compound; space group; theory; number of electrons outside the atoms per formula unit
Sc₅Ni₂Ag; I4/mcm; DFT (r2SCAN); 0.08